Simulation summary

Within transition-state theory on r2SCAN+rVV10, the etch step (*Si)2SiF2 + H2O(g) → (*Si)SiF2(OH) + *SiH (H2O breaking the Si-Si back bond; once the site has reacted with 1 F2) on F-terminated Si(100)-(2×1) (one F per dimer atom) (cell area 1.18 nm²) (remark: this method missed its lab check on barriers) is found to have a log base 10 of the number of barrier crossings per second per open site from the gas at 25 °C and 1 Torr of -7.7, a log base 10 of the number of barrier crossings per second per open site from the gas at 250 °C and 1 Torr of -3.7, a log base 10 of the number of barrier crossings per second per open site from the gas at 600 °C and 1 Torr of -1.4, a log₁₀[k(25 °C)/s⁻¹] for reaction from the adsorbed complex of -6.0, a log₁₀[k(250 °C)/s⁻¹] for reaction from the adsorbed complex of 1.5 and a log₁₀[k(600 °C)/s⁻¹] for reaction from the adsorbed complex of 5.5.
The etch step (*O)3SiF + COF2(g) → (*O)2SiF2 + *OCOF (COF2 breaking the Si-O back bond) on OH-functionalized amorphous SiO2 at 4.1 OH/nm² (fourfold-coordinated Si, initially 1.58 Å from F and 1.60/1.61/1.63 Å from its O neighbors, 1.63 Å bond dissociates, 1.45 nm² simulation cell) was studied in transition-state theory on rev-vdW-DF2//r2SCAN+rVV10 (remark: r2SCAN+rVV10 missed its lab check on barriers; one patch of a glass that a learned potential made; one site of one small amorphous model; the reference surface relaxed to a lower form; the surface is metastable, as it has a lower form), where its log base 10 of the number of barrier crossings per second per open site from the gas at 25 °C and 1 Torr equals -22.9, its log base 10 of the number of barrier crossings per second per open site from the gas at 250 °C and 1 Torr equals -12.9, its log base 10 of the number of barrier crossings per second per open site from the gas at 600 °C and 1 Torr equals -7.3, its log₁₀[k(25 °C)/s⁻¹] for reaction from the adsorbed complex equals -18.3, its log₁₀[k(250 °C)/s⁻¹] for reaction from the adsorbed complex equals -5.8 and its log₁₀[k(600 °C)/s⁻¹] for reaction from the adsorbed complex equals 0.9.